Simulation summary

HSE gives the (100) surface of LaPdGeP (P4/nmm) (6.2 Å film) an electron work function of 3.65 eV. MS-B86bl predicts that the (001) surface of Ti2NbSn (Cmcm) (4.7 Å film) (remark: doubtful: the cells may differ in a second way, such as a distortion that only some of them made, so their differences needn't come from the stated change) has an electron work function of 4.23 eV. HSE predicts that a (10-10)-oriented surface of trigonal intermetallic AgAl5 (P-3m1) (12.4 Å thin film) has an electron work function of 4.30 eV. HSE gives a sheet of rhombohedral CrSb3S8 (R-3m) (layer count 2) an electron work function of 5.52 eV. HSE gives the (11-20) surface of Ir3Co (R-3m) (5.4 Å film) (remark: doubtful) an electron work function of 4.89 eV. DFT-LDA predicts that a (100)-oriented surface of tetragonal intermetallic LaAg2Zn2 (I4/mmm) (6.4 Å thin film) has an electron work function of 3.75 eV. HISS predicts that a (101)-oriented surface of tetragonal intermetallic Ta3Mo2Fe (P4/mmm) (9.0 Å thin film) has an electron work function of 3.52 eV. r²SCAN predicts that a (100)-oriented surface of tetragonal intermetallic Ti5Au2Al (I4/mmm) (6.0 Å thin film) has an electron work function of 4.09 eV. r²SCAN gives a (100)-oriented surface of tetragonal intermetallic SrScPt2Zn (I-4m2) (8.3 Å thin film) an electron work function of 3.36 eV. N12 gives a (010)-oriented surface of orthorhombic intermetallic Rh5Sn (Cmmm) (17.4 Å thin film) an electron work function of 4.59 eV. vdW-DF-C09 gives the (11-20) surface of CaPdCuZn (R3m) (8.5 Å film) an electron work function of 3.41 eV. r²SCAN gives a (10-10)-oriented surface of hexagonal intermetallic TiIrPt (P63/mmc) (11.3 Å thin film) an electron work function of 3.82 eV. r²SCAN gives a (010) film of magnesium zinc silicide (Mg2ZnSi) (approximately 8 Å thick, indexed in the ordered unit cell, with Ca on the outermost Mg sites) an electron work function of 3.06 eV. r²SCAN predicts that a (100)-oriented surface of monoclinic intermetallic Ta8Nb3 (C2/m) (7.7 Å thin film) has an electron work function of 3.87 eV. r²SCAN+SOC predicts that the (110) surface of Zr4Al (I4/m) (19.8 Å film) has an electron work function of 3.35 eV. r²SCAN+D3(BJ) gives a (110)-oriented surface of orthorhombic Cu2HgSiSe2Te2 (Fmm2) (8.9 Å thin film) an electron work function of 5.37 eV. HSE gives a (110)-oriented surface of monoclinic titanium nickel nitride (Ti6Ni2N) (C2/m) (11.4 Å thin film) an electron work function of 3.42 eV. v2-sregTM predicts that the (10-10) surface of CaCd2 (P63/mmc) (5.1 Å film) has an electron work function of 3.13 eV. HSE predicts that a (110)-oriented surface of tetragonal intermetallic Ba2SrGa (P4/mmm) (8.7 Å thin film) has an electron work function of 2.65 eV. HSEsol predicts that a (010) film of manganese rhodium germanide (Mn2Rh3Ge) (approximately 13 Å thick, indexed in the ordered unit cell, with Fe on the outermost Mn sites) has an electron work function of 4.76 eV. HSE gives a (10-10)-oriented surface of hexagonal intermetallic SrPd2In (P63/mmc) (4.0 Å thin film) (remark: doubtful) an electron work function of 2.87 eV. DFT-LDA gives a (11-20)-oriented surface of hexagonal intermetallic Mg5Zn (P-6m2) (4.7 Å thin film) an electron work function of 3.08 eV. r²SCAN predicts that a sheet of chromium palladium oxide (CrPd2O6) has an electron work function of 7.73 eV. r²SCAN-L gives the (010) surface of Co4Al5Si (C2/m) (7.9 Å film) an electron work function of 4.65 eV. rev-vdW-DF2 gives a sheet of SnAsSe3 (P63mc) (1 layer) an electron work function of 5.35 eV. r²SCAN+rVV10 predicts that a (10-11)-oriented surface of AlB2-type MgB2 (P6/mmm) (6.3 Å thin film) has an electron work function of 3.79 eV. HSE gives a (001)-oriented surface of orthorhombic intermetallic BaAuGa2 (Cmcm) (3.6 Å thin film) an electron work function of 3.50 eV. rev-vdW-DF2 gives a (11-20) film of intermetallic YScAu2Ga2 (about 9 Å thick, with mercury in place of the outermost gold) an electron work function of 4.59 eV. r²SCAN predicts that the (100) surface of La2Ag2O5 (C2/m) (18.4 Å film) (remark: doubtful) has an electron work function of 4.78 eV. r²SCAN gives a (10-11)-oriented surface of rhombohedral iron tin germanide (Fe3SnGe) (R-3m) (17.0 Å thin film) (remark: doubtful) an electron work function of 4.62 eV. DFT-LDA predicts that a (11-20)-oriented surface of rhombohedral hafnium tantalum niobium carbide (HfTa2NbC4) (R3m) (7.9 Å thin film) has an electron work function of 3.83 eV. DFT-LDA gives a (110)-oriented surface of tetragonal intermetallic Ti2NbZn3 (P4/mmm) (4.0 Å thin film) an electron work function of 4.15 eV.